r2SCAN+rVV10 predicts that a t-ZrO2 (101) slab in vacuum (P42/nmc, 6 cation layers) (indexed to lattice parameters 3.6, 3.6 and 5.2 Å, clean slab, each 45 Å² surface cell containing 1 O vacancy and 1 Zn on second-cation-layer Zr sites) (remark: not checked against measurements) has an incorporation energy of Zn from wurtzite ZnO, with monoclinic ZrO2 as by-product of 0.680 eV per Zn and a vacuum-level offset of the doped film minus that of the undoped film (dopant-side face relative to the opposite face) of -0.86 eV.
PW6B95-D3(BJ)//ωB97X-D3(BJ) predicts that the pre-reaction complex of the gas-phase insertion RhCl3 + SiHCl → Rh(SiHCl2)Cl2 (spin singlet) (remark: not checked against measurements; a ground state's spin is unsure) has a H_rel (298 K, separated reactants as zero) of -116.2 kJ mol⁻¹.
RPBE//rev-vdW-DF2 predicts that the reaction SiH2I2* → SiHI2* + H* on Mo/Si-terminated tetragonal MoSi2(110) (remark: not checked against measurements) has a surface reaction energy ΔE, each adsorbate in its own cell of 0.02 eV.
r2SCAN-D4//rev-vdW-DF2 gives solid Ta(C8H16N2)(C5Me5)(NHtBu) (C8H16N2 has SMILES C=C([N-]C(C)C)[N-]C(C)C) (molecular solid crystallizing in P21/c, primitive cell containing 4 formula units) (remark: the same calculation in rev-vdW-DF2 missed its lab check on differences between like compounds) an electronic energy change on sublimation (no vibrational terms) of 116.6 kJ mol⁻¹, a Δ_subH at 298 K (approximated by static Δ_subE − 2RT) of 111.7 kJ mol⁻¹ and a D4 term of the sublimation energy excluding zero-point and thermal effects of 81.0 kJ mol⁻¹.
r2SCAN+rVV10 predicts that the reaction SiH3* → SiH2* + H* (further dissociation; following SiH4 → SiH3* + H*; the grafted Si is bonded to one Pt of the surface) on pristine Pt(111) surface (lateral cell area of 1.07 nm²) (remark: not checked against measurements; its electronic state is in doubt) has an energy of the products relative to the reactants of -1.03 eV.
PBEsol ΔSCF on r2SCAN+rVV10 geometries gives a C atom (in C5H3F6O2; bonded to 3 F and C; one of 2 alike) of reacted hexafluoroacetylacetone (enol) (turned into C5H3F6O2 (with H from the slab, on Si)) on hydrogen-passivated Si(100)-2×1 surface with a single H on every dimer atom (areal coverage of 0.85 per square nanometer) (remark: not checked against measurements; other products may be lower) a C 1s chemical shift relative to C bonded to 3 F and C in gas-phase Hhfac, mean of 2 such atoms of -1.94 eV.
r2SCAN ΔSCF gives the F-La pair (F_O–La_Al) in alpha-alumina in #167 (charge -1, atom: F with 2 Al at 1.81 to 2.03 Å, 4 O at 2.17 to 2.29 Å and 1 La at 2.33 Å, part of the defect) (remark: such values missed their lab check, which had only other elements) a F 1s core-level shift with respect to F_O in the +1 charge state of -3.92 eV, an initial-state contribution to the F 1s core-level shift relative to substitutional F on the O site in charge state +1 of -3.70 eV and a final-state contribution to the F 1s core-level shift relative to F on the O site in charge state +1 of -0.22 eV.
DFT-r2SCAN predicts that the C-C pair (C_i–C_i) in 4H-silicon carbide (total spin moment of 0 μB in the +2 charge state and 1 μB in the +1 charge state) (remark: such energies were too low in their lab check) has a vertical emission energy for radiative capture of an electron by the defect in charge state +2 of 2.06 eV and an E_abs for hole photoemission to the valence band from q = +2 (vertical) of 0.55 eV.
DFT-HSE06 predicts that free-standing 2H-MoS2 monolayer containing Al_Mo beside V_S (remark: such values missed their lab check) has a trap level Et − Ev (+/0) of 0.26 eV, a trap depth Ec − Et (+/0) of 1.96 eV, a vacuum-aligned ε(+1/0) of -6.12 eV, a trap level Et − Ev (0/-) of 1.14 eV, a trap depth Ec − Et (0/-) of 1.08 eV and a vacuum-aligned ε(0/-1) of -5.24 eV.
PBE0-D3(BJ)/SMD//B3LYP-D4 predicts that the breaking of the Ge-O bond in a cluster model of SiGe, GeH(SiH3)2-OH, on reaction with H3PO4 in the aqueous phase (associative attack at 1 molar etchant, with 3 more water molecules included explicitly) (remark: this method missed its lab check) has a Gibbs free energy of activation ΔG‡ at 25 °C for the greatest climb from the reactants or any previously reached minimum of 41.9 kJ mol⁻¹ and a log10 of the reaction rate per bond in 1/s from the Eyring equation at 25 °C with 1 M etchant of 5.5.
harmonic transition-state theory on rev-vdW-DF2 gives the reaction Rh(EtCp)(chd)* → Rh(chd)* + (EtCp)* on Rh(211) precovered with 7.9 O per nm² (1.78 nm² cell, chd: 1,3-cyclohexadiene) (remark: this method missed its lab check on clean surfaces' barriers; the layer rearranges into a higher form than its reference, and a lower one may exist; an adsorbate's ring lies on the surface, and has nearly left its metal; a lower path may have been missed; may be too fast, as any rise to the separated fragments isn't counted) a log10 kf(200 °C) in s⁻¹ of 7.0, a log10 kf(300 °C) in s⁻¹ of 8.1 and a log10 kf(400 °C) in s⁻¹ of 8.9.
transition-state theory with Eckart tunneling on r2SCAN-D4//ωB97X-D3(BJ) predicts that the gas-phase oxygen transfer Ru(CH3)Cp(CO) + N2O → RuO(CH3)Cp(CO) + N2 (remark: the same calculation in ωB97M-V missed its lab check on rates; spin-contaminated; needs a change of spin, so may be far slower; a far lower saddle may exist) has a log10 of the high-pressure-limit rate constant (cm³ molecule⁻¹ s⁻¹) for the singlet pathway at 100 °C of -16.6, a log10 of the high-pressure-limit rate constant (cm³ molecule⁻¹ s⁻¹) for the singlet pathway at 200 °C of -16.1, a log10 of the high-pressure-limit rate constant (cm³ molecule⁻¹ s⁻¹) for the singlet pathway at 300 °C of -15.7 and a log10 of the high-pressure-limit rate constant (cm³ molecule⁻¹ s⁻¹) for the singlet pathway at 400 °C of -15.4.
HISS predicts that a (V_N + 2H) defect near the interface of Si3N4 with the Si(001) substrate (a-Si3N4 side of interface 1, d = 0.3 Å) (remark: one site in one model; one charge is only metastable; the passivant doesn't stay bonded at the defect; the same calculation in HSE06 missed its lab check) has an energy of the +3/+1 charge transition level above the valence-band maximum of silicon of -0.53 eV and an energy of the +2/+1 charge transition level above the valence-band maximum of silicon of -1.09 eV.
PBEsol ΔSCF on r2SCAN+rVV10 geometries gives a surface Hf atom (bonded to 6 O, and to Cl of the adsorbate; 1.2 Å below the adsorbate-free surface's top heavy atom) beside intact adsorbed Cl2 on (001)-oriented monoclinic HfO2 after surface hydroxylation (7.6 × 10¹⁴ OH/cm² in bridging sites) (areal coverage of 0.95 per square nanometer) (remark: its lab check passed, but had no case like this; its calibration, in a metal, may not carry over; less sure for a transition metal in a compound) a Hf 4f7/2 core-level binding energy (CLBE, from the surface's pre-adsorption vacuum level, aligned to one measured peak) of 21.07 eV.
rev-vdW-DF2 gives the band of the O-H stretch of weakly hydrogen-bonded OH bonded to Al (one mode per cell) at the reacting site after the step O-H* + HfCl4 → O-HfCl3* + HCl on AlN(10-10), with one OH on each top Al and one H on each top N (0.9 nm² cell) (remark: not checked against measurements; the product may have lower forms) an infrared intensity per cell for polarization perpendicular to the surface of 0.0 km/mol.
PBEsol + defect scattering theory predicts that C in an interstitial position in Cu2Al3 in #164 (forcing a single Cu atom off its regular site) (remark: not checked against measurements; less reliable, as a host atom has left its site) has an average residual resistivity per at.% over crystal directions, dilute limit of 36.2 μΩ cm per at.%.
r2SCAN+rVV10 on rescaled r2SCAN geometries gives chlorine trapped by the niobium vacancy in Nb2N (diniobium nitride) in #162 (Cl coordinated by 5 Nb and 4 N, vacancy formation energy included, Cl referenced to Cl2 gas and removed Nb to elemental Nb) (remark: not checked against measurements) a solution energy without ZPE correction of 2.71 eV and a ZPE-corrected solution energy (ZPE from r2SCAN) of 2.74 eV.
optB88-vdW on rev-vdW-DF2 geometries gives an ordered monolayer of the phosphonic acid C11H25O3P (R-PO(OH)2 → RPO3H* + ½ H2, R = undecyl) on bare Ir(111) substrate (4.49 molecules/nm², 2 per cell) (remark: not checked against measurements; a thicker slab probably binds a little more strongly) a reaction energy per molecule relative to the uncoated surface and gas-phase molecules (negative = favorable) of -2.60 eV.
rev-vdW-DF2//r2SCAN+rVV10 gives the removal of one surface atom as NH3(g) on GaN(10-10), with one OH on each top Ga and one H on each top N, after adsorbing 2.0 HCl per nm² (0.99 nm² cell) (remark: not checked against measurements; an upper bound) an energy cost of removal at the easiest site found, with any ligands abstracted from the surface of 0.36 eV.
LAK on r2SCAN geometries predicts that hexagonal AlN (P63mc) in which C substitutes for 1.39% of the Al (dopant concentration 6.7×10²⁰ cm⁻³) (neutral dopants repeated periodically, r2SCAN lattice constants of the undoped host, site symmetry m (Cs), SOC neglected) (remark: not checked against measurements; another form is close in energy, and other methods may prefer it) has a calculated first moment of the minority-spin C p-derived in-gap band, measured from the VBM of 5.20 eV, a calculated bottom of the minority-spin carbon p level in the gap above the valence band edge of 5.09 eV, a calculated upper edge of the minority-spin C p in-gap level relative to the VBM of 5.23 eV, a filling of the minority-spin C p level in the gap of 0.0 % and a share on C of the minority-spin C p level in the gap of 48 %.
DD-RSH-CAM gives a substitutional Ir impurity at the Zn site in zinc blende ZnS in #216 (remark: spin-orbit coupling matters here, and is left out; less sure for a partly filled d or f shell; a charge may not be stable) a trap level Et − Ev (-/2-) of 4.07 eV and a trap depth Ec − Et (-/2-) of 0.02 eV.
PBEsol on r2SCAN geometries predicts that a substitutional In impurity at the Ti site in Ti5Si3 (pentatitanium trisilicide) in #193 (lowest-energy inequivalent site, rich limits bounded by the elemental phases or spontaneous vacancy formation, competing compounds not considered) (remark: not checked against measurements) has a solution energy of In under Ti-rich conditions, relative to bulk In of 1.79 eV and a solution energy of In under Si-rich conditions, relative to bulk In of 0.45 eV.
RPBE//r2SCAN+rVV10 predicts that the ligand transfer F* + SOCl2 → Cl* + SOFCl, which hands Cl to a top Zr atom (originally bonded to 5 F and 3 O) on fluorinated (-111)-oriented slab of monoclinic ZrO2 with 18.0 × 10¹⁴ fluorine atoms per cm² (A = 1.33 nm² per surface cell) (remark: r2SCAN+rVV10 missed its lab check on barriers; a lower path may exist; other bonds change too; the barrier may be largely the molecule's release from another site; the ligand ends on another atom; the saddle covers only part of the step; the saddle may be that of another motion; the starting site has a lower form; the surface is metastable, as it has a lower form) has a maximum energy climb along the path through desorption, from any state to a later one of 1.28 eV.
LAK with a full core hole on r2SCAN geometries predicts that an O atom (neighbours Ga at 1.91 Å (which has 5 O), In at 2.13 Å (5 O), Zn at 2.17 Å (4 O), In at 2.30 Å (6 O)) in amorphous mixed oxide of indium, gallium and zinc in the atomic proportions 2:1:2 (undefected host, quenched structure no. 7, broadening width 1 eV, energies corrected to reproduce the experimental peak in ZnO) (remark: such values missed their lab check; a learned potential made the glass) has an O K-edge XANES onset energy at σ = 0.25 Mb of 531.98 eV, an O K-edge XAS centroid (528–548 eV) of 538.21 eV, an O K-edge NEXAFS peak position (1st of 2) of 534.5 eV and an O K-edge NEXAFS peak energy (2nd peak out of 2) of 538.3 eV.
LC-ωPBE-D3(BJ)/SMD//B3LYP-D4 predicts that the breaking of the Si-O bond in a cluster model of SiO2, SiF3-OSiH3, on reaction with HF in the aqueous phase (associative attack at 1 molar etchant, with 4 more water molecules included explicitly) (remark: this method missed its lab check) has a Gibbs energy change ΔG for forming the prereaction complex from the separated reactants at 25 °C of 26.3 kJ mol⁻¹, a relative free energy ΔG of the adduct IM1 at 25 °C (separated reactants taken as zero) of -1.4 kJ mol⁻¹, a ΔG of TS2 vs. separated reactants (Si–O formation, 25 °C) of 16.6 kJ mol⁻¹, a Gibbs energy ΔG of the 2nd intermediate (addition complex) relative to the infinitely separated reactants at 25 °C of 8.5 kJ mol⁻¹, a Gibbs energy of the third reaction intermediate (adduct) minus the summed Gibbs energies of the individual reactants at 25 °C of -4.1 kJ mol⁻¹ and a ΔG(isolated reactants → Si–O cleavage TS4) at 25 °C of 23.7 kJ mol⁻¹.
r2SCAN+rVV10 gives one V atom on free-standing monolayer 1T-ZrS2 with two S vacancies, one in each face and as close as they can be (remark: not checked against measurements; the empty opening is metastable; assumes that the spin changes freely) an Eb for penetration through the sheet, from the landing site of 1.18 eV.
DFT-PBEsol gives a single Al adatom on the Zr(0001) surface (remark: the same calculation in r2SCAN+rVV10 missed its lab check on metal adatoms) an adatom adsorption energy E_ads (gas-phase atom as zero, negative if bound) of -3.747 eV.
r2SCAN ΔSCF on r2SCAN+rVV10 geometries predicts that a C atom (in CH2; bonded to 2 H, and to 3 Cu of the surface) of the adsorbed product of the step Me* → CH2* + H* (earlier: Me is adsorbed alone) on bare Cu(111) (coverage 1.14 per nm²) (remark: the product may have lower forms) has a BE(C 1s) relative to the Fermi edge with single-line experimental calibration of 282.56 eV.
RPBE on rescaled r2SCAN geometries predicts that an excess fluorine atom in a-Ta50N32O18 (in one cell, at the highest saddle of the easiest endless path, with nearby atoms O 2.14, Ta 2.20, O 2.33, O 2.34, Ta 2.35, Ta 2.41 Å away, without zero-point energy) (remark: not checked against measurements; a site's energy may be too low, if the glass itself settled; a cell of the glass isn't fully settled; the settled glass's own saddles weren't calculated, which makes the barrier unsure; a most stable site has a host atom moved to another place, and a lower one may have been missed; for H in metallic glasses such barriers are mostly above the measured ones; a learned potential made the glass) has a diffusion activation energy ED of 3.60 eV.
DFT-r2SCAN gives the Al-La pair (Al_Hf–La_Hf) in ordered Hf0.5Zr0.5O2 in #7 (polar orthorhombic, layer-by-layer Hf/Zr ordering on (001), defect charge -2) (remark: such values missed their lab check) an initial-state O 1s core-level binding energy shift relative to the pristine crystal for an atom 2.9 Å from the defect center (higher value of 2 inequivalent site types at that distance) of -0.31 eV, an O 1s XPS binding energy shift from the pristine host (initial-state approximation, one atom 3.4 Å away from the defect center) of -0.48 eV, an initial-state O 1s core-level binding-energy shift relative to the perfect crystal (single atom 3.5 Å from the defect center, lower value of the 2 inequivalent sites at that distance) of -1.01 eV, an initial-state O 1s core-level binding energy shift relative to the pristine crystal for an atom 3.5 Å from the defect center (higher value of 2 inequivalent site types at that distance) of -0.26 eV, an O 1s XPS binding energy shift from the pristine host (initial-state approximation, one atom 3.8 Å away from the defect center) of -0.15 eV and an initial-state O 1s core-level binding-energy shift relative to the perfect crystal (single atom 4.0 Å from the defect center, lower value of the 2 inequivalent sites at that distance) of -0.54 eV.
DFT-HSE06 predicts that the Be-N pair (Be_C–N_C) in diamond (carbon) (minimum-energy configuration at every charge state) has a variation in defect formation energy with Fermi level at the top of the valence band, charge state +1, isotropic volume change of -1.5% of 154 meV, a variation in defect formation energy with Fermi level at the top of the valence band, charge state +1, isotropic volume change of +1.5% of -155 meV, a strain-induced shift in formation energy for the lowest-energy defect orientation, uniaxial stress along [110], -1% strain, q = +1, EF = E_VBM of 106 meV and a strain-induced shift in formation energy for the lowest-energy defect orientation, uniaxial stress along [110], +1% strain, q = +1, EF = E_VBM of -57 meV.
LAK on r2SCAN geometries gives an O atom (bonded to 1 Ga and 2 Zn; 3.21 Å from the defect) at an O vacancy (charge +2; the missing O was bonded to 3 Ga; nearest metals Ga at 1.9 Å, Ga at 2.1 Å, Ga at 2.4 Å, Ga at 3.3 Å and Ga at 3.3 Å) in amorphous mixed oxide of indium, gallium and zinc in the atomic proportions 1:3:2 (remark: such values missed their lab check; a learned potential made the glass; includes a lasting rearrangement of the glass) a C_Q(¹⁷O) of 4.49 MHz.